Simulation summary

1. SnSi4C5 (I-4m2, No. 119): vdW-DF-C09 calculated E_g (direct) 1.167 eV
2. Cs2SiSe3 (C2/m): PBEsol+D3(BJ) (remark: doubtful: the differences between the cells may be largely numerical noise or rounding) average electron effective mass 1.22 m₀
3. Ta2N2PBr (Pc, No. 7): PBE+D3(BJ) ΔE_f -0.65 eV/atom
4. TiSnAs2S2 (Imm2, No. 44): MACE-MPA-0 (machine-learned potential) (remark: without LO-TO splitting) highest-frequency Γ mode without LO–TO splitting 289 1/cm
5. L21 VCo2Al: GGA-PBEsol (remark: without LO-TO splitting) highest-frequency Γ mode without LO–TO splitting 363 1/cm
6. Ga5InP6 (P3m1, No. 156): DFT-LDA average electron effective mass 0.17 m₀
7. HfSTe (P3m1, No. 156): rVV10 cell parameter a 3.820 Å, unit-cell edge length c 25.48 Å, density ρ 6.975 g/cc, nearest-neighbor distance averaged over all atoms 2.715 Å
8. LiCu (Pm-3m, No. 221): LAK ΔE_f 0.06 eV/atom